Simulation summary

* TiAlCa2O5 (Cc, #9): r²SCAN+U Pugh's ductility index (B/G) 2.17, longitudinal acoustic velocity 7.81 km s⁻¹, transverse sound velocity 4.17 km s⁻¹, Debye velocity 4.66 km s⁻¹, θ_Debye 600 K, κ_L,min 1.7 W m⁻¹ K⁻¹
* Bi3In8 (C2/m, #12): r²SCAN+rVV10 (remark: metallic, and in good metals electrons carry most of the heat) Pugh's ductility index (B/G) 6.98, longitudinal acoustic velocity 2.45 km s⁻¹, transverse sound velocity 0.85 km s⁻¹, Debye velocity 0.97 km s⁻¹, θ_Debye 95 K, κ_L,min 0.25 W m⁻¹ K⁻¹
* C10H9ClN2O (P-1, #2): r²SCAN+rVV10 Pugh's ductility index (B/G) 2.45, longitudinal acoustic velocity 3.62 km s⁻¹, transverse sound velocity 1.86 km s⁻¹, Debye velocity 2.08 km s⁻¹, θ_Debye 291 K, κ_L,min 0.90 W m⁻¹ K⁻¹
* FeCo3La4O12 (P-1, #2): r²SCAN+U Pugh's ductility index (B/G) 2.26, longitudinal acoustic velocity 6.35 km s⁻¹, transverse sound velocity 3.35 km s⁻¹, Debye velocity 3.75 km s⁻¹, θ_Debye 494 K, κ_L,min 1.4 W m⁻¹ K⁻¹
* Pt6GaBi (P4/mmm): DFT (r2SCAN) (remark: metallic, and in good metals electrons carry most of the heat) Pugh's ductility index (B/G) 4.89, longitudinal acoustic velocity 3.74 km s⁻¹, transverse sound velocity 1.50 km s⁻¹, Debye velocity 1.70 km s⁻¹, θ_Debye 199 K, κ_L,min 0.58 W m⁻¹ K⁻¹
* AlZn2Y (Cmcm, #63): DFT (r2SCAN) (remark: metallic, and in good metals electrons carry most of the heat) Pugh's ductility index (B/G) 1.42, longitudinal acoustic velocity 5.40 km s⁻¹, transverse sound velocity 3.25 km s⁻¹, Debye velocity 3.60 km s⁻¹, θ_Debye 405 K, κ_L,min 0.95 W m⁻¹ K⁻¹
* Ca2Zn2Al (Immm): DFT (r2SCAN) (remark: metallic, and in good metals electrons carry most of the heat) Pugh's ductility index (B/G) 1.43, longitudinal acoustic velocity 5.18 km s⁻¹, transverse sound velocity 3.12 km s⁻¹, Debye velocity 3.45 km s⁻¹, θ_Debye 362 K, κ_L,min 0.79 W m⁻¹ K⁻¹
* CuMgY (P-62m, #189): DFT (r2SCAN) (remark: metallic, and in good metals electrons carry most of the heat) Pugh's ductility index (B/G) 2.87, longitudinal acoustic velocity 4.49 km s⁻¹, transverse sound velocity 2.19 km s⁻¹, Debye velocity 2.46 km s⁻¹, θ_Debye 264 K, κ_L,min 0.64 W m⁻¹ K⁻¹